Computed values

* Pnma Sb2S3(100) on Fd-3m Ge(110): r2SCAN+rVV10 with HSE06 band edges VBO (Sb₂S₃ − Ge) -1.53 eV, CBO (Sb₂S₃ − Ge) -0.413 eV
* Imma BaAg2(011) on Cmcm BaPd(010): r2SCAN+rVV10 work of separation 0.759 J/m2, minimum atom–atom distance between film and substrate 2.84 Å, contact potential Vc 0.176 eV
* La₂O₃(0001) (P3̄m1)/HfO₂(110) (Fm3̄m) heterojunction, lattice match 2: r2SCAN+rVV10 with HSE06 band edges VBO (La₂O₃ − HfO₂) 0.314 eV, CBO (La₂O₃ − HfO₂) 0.156 eV
* Lu3Si5 on CdZnTe2(110): r2SCAN meta-GGA interfacial energy 0.240 J/m2
* Pt(100) (Fm3̄m)/CsPbCl₃(100) (Pm3̄m) interface: r2SCAN+rVV10 minimum atom–atom distance between film and substrate 2.40 Å, dipole-induced potential shift at the interface 0.984 eV
* In(110) (I4/mmm)/YPt₂(100) (Fd3̄m) interface: r2SCAN+rVV10 work of separation 2.65 J/m2, minimum atom–atom distance between film and substrate 2.64 Å, contact potential Vc 0.110 eV
* TiAl(101) bonded to tetragonal zirconia-type ZrO₂(101): r2SCAN+rVV10 interface distance d_int 1.20 Å
* tantalum arsenide (TaAs) in #109: r2SCAN meta-GGA net magnetic moment μ 0.0 Bohr magnetons per atom
* LaScO₃(100) (Pnma)/CuInS₂(110) (I4̄2d) heterojunction: r2SCAN+rVV10 with HSE06 band edges VBO (LaScO₃ − CuInS₂) -1.89 eV, CBO (LaScO₃ − CuInS₂) 2.76 eV
* ScAlN₂(010) (Pmc2₁) [wurtzite (10-10)]/Si(111) (Fd3̄m) heterojunction: r2SCAN+rVV10 with HSE06 band edges VBO (ScAlN₂ − Si) -2.30 eV, CBO (ScAlN₂ − Si) 0.796 eV
* Pm-3m BaSnO3(110) on R3c BiFeO3(11-20): r2SCAN+rVV10 work of separation 2.97 J/m2, minimum atom–atom distance between film and substrate 2.04 Å, dipole-induced potential shift at the interface -0.510 eV
* Ir(111) (Fm3̄m)/Cu₂SnTe₃(101) (Imm2) interface: r2SCAN+rVV10 work of separation 2.43 J/m2, minimum atom–atom distance between film and substrate 2.57 Å, contact potential Vc 1.10 eV
* GaSb(110) (F4̄3m)/GeSe(001) (Pnma) heterojunction: r2SCAN+rVV10 with HSE06 band edges VBO (GaSb − GeSe) 0.161 eV, CBO (GaSb − GeSe) -0.556 eV
* Hf₃Al₃C₅(0001) (P6₃/mmc)/CdS(110) (F4̄3m) interface: r2SCAN+rVV10 (remark: this method failed a lab check: work of separation) work of separation 1.71 J/m2
* CuCrO₂(11̄02) (R3̄m)/InP(100) (F4̄3m) heterojunction: r2SCAN+rVV10 with HSE06 band edges VBO (CuCrO₂ − InP) -0.779 eV, CBO (CuCrO₂ − InP) 1.10 eV
* interface of InₓAl₁₋ₓAs (x = 0.1875) with GaAs, pseudomorphic on In₀.₁₈₇₅Al₀.₈₁₂₅As(001): HSE06+SOC CBO (GaAs − In₀.₁₈₇₅Al₀.₈₁₂₅As) -0.367 eV, VBO (In₀.₁₈₇₅Al₀.₈₁₂₅As − GaAs) -0.533 eV, calculated bandgap of In₀.₁₈₇₅Al₀.₈₁₂₅As 1.97 eV, calculated bandgap of GaAs 1.07 eV
* Gd₃BiO₃(201̄) (C2/m)/Si(111) (Fd3̄m) heterojunction, lattice match 3: r2SCAN+rVV10 with HSE06 band edges (remark: 4f levels left out) VBO (Gd₃BiO₃ − Si) 0.495 eV, CBO (Gd₃BiO₃ − Si) 0.000473 eV
* PtCoO₂(011̄2) (R3̄m)/CdSiAs₂(101) (I4̄2d) interface: r2SCAN+rVV10 minimum atom–atom distance between film and substrate 2.19 Å, dipole-induced potential shift at the interface 0.536 eV
* Cmcm ZrSi2(021) on F-43m InP(110), fit 2: r2SCAN+rVV10 minimum atom–atom distance between film and substrate 2.21 Å, dipole-induced potential shift at the interface 0.670 eV
* CoGa₃(100) (P4₂/mnm)/SrHg(100) (Pm3̄m) interface, lattice match 2: r2SCAN+rVV10 minimum atom–atom distance between film and substrate 2.97 Å
* PbO/PbFI heterobilayer: r2SCAN+rVV10 with HSE06 band edges (remark: this method failed a lab check: barrier for holes) VBO (PbFI − PbO) -1.63 eV
* Ag(111) (Fm3̄m)/CaGa₄O₇(110) (C2/c) interface: r2SCAN+rVV10 (remark: this method failed a lab check: work of separation) work of separation 1.14 J/m2
* NbN(100) (Fm3̄m)/CaS(100) (Fm3̄m) interface: r2SCAN+rVV10 with HSE06 band edges (remark: this method failed a lab check: a barrier's change between two metals on one substrate) barrier height ΦBn 0.535 eV, barrier height ΦBp 2.86 eV
* Fm-3m Au(100) on C2/m Lu2Si2O7(110): r2SCAN+rVV10 with HSE06 band edges (remark: this method failed a lab check: a barrier's change between two metals on one substrate) barrier height ΦBn 3.18 eV, barrier height ΦBp 3.55 eV